DFT results

- ScSbSeTe2, sheet, under an in-plane biaxial strain of +1%: r2SCAN (remark: doubtful) valence band maximum below the vacuum level 5.5 eV
- WMoTe4, sheet, +1% biaxial strain in its plane: RPBE valence band maximum below the vacuum level 4.7 eV
- GeBi2Te4, sheet, under an in-plane biaxial strain of +2%: PBE (remark: doubtful) valence band maximum below the vacuum level 5.4 eV
- CdSeMoO6, sheet, under an in-plane biaxial strain of +1.5%: r2SCAN valence band maximum below the vacuum level 8.9 eV
- ZrSSe, sheet: PBE (remark: doubtful) valence band maximum below the vacuum level 5.8 eV
- Sb2Ge2S5, sheet: r2SCAN valence band maximum below the vacuum level 5.6 eV
- TiHf2S4Se2, sheet: r2SCAN valence band maximum below the vacuum level 6.1 eV
- HfSSe, sheet: WC+SOC valence band maximum below the vacuum level 5.7 eV
- HfS2, sheet, under an in-plane biaxial strain of +2.25%: MS2 valence band maximum below the vacuum level 6.8 eV
- ScSnSbS4, sheet: HSE06 (remark: doubtful) valence band maximum below the vacuum level 5.3 eV
- Bi2SSeTe, sheet: PBE (remark: doubtful) valence band maximum below the vacuum level 6.3 eV
- InCl, sheet: LDA valence band maximum below the vacuum level 5.3 eV
- ordered W0.5Mo0.5O3, sheet, under an in-plane biaxial strain of +0.75%: r2SCAN (remark: doubtful) valence band maximum below the vacuum level 8.3 eV
- ordered Sb2S1.5Se1.5, sheet: LDA valence band maximum below the vacuum level 5.8 eV
- NaSbSeTe, sheet, +1.2% uniaxial strain along the shortest lattice vector: rev-vdW-DF2 valence band maximum below the vacuum level 5.1 eV
- GaSe, sheet: HSE06@PBE valence band maximum below the vacuum level 6.3 eV
- InBiSTe2, sheet: rSCAN (remark: doubtful) valence band maximum below the vacuum level 5.8 eV
- GeBi2Se2Te2, sheet: PBEsol valence band maximum below the vacuum level 5.0 eV
- ZrTiSeS3O2, sheet, under an in-plane biaxial strain of +1%: LDA (remark: doubtful) valence band maximum below the vacuum level 5.5 eV
- Bi2Sb2Te3Se3, sheet, -1.6% biaxial strain in its plane: r2SCAN+D3(BJ) valence band maximum below the vacuum level 5.3 eV
- ordered GaTe0.25Se0.25S0.5, sheet: PBEsol (remark: doubtful) valence band maximum below the vacuum level 5.4 eV
- ordered Sb2Se1.5Te1.5, sheet, under an in-plane biaxial strain of -1.5%: LDA valence band maximum below the vacuum level 5.0 eV
- GaSbS3, sheet: AM05 valence band maximum below the vacuum level 5.8 eV
- ordered In0.5Ga0.5S0.5Se0.5, sheet: HSE06@PBE valence band maximum below the vacuum level 6.3 eV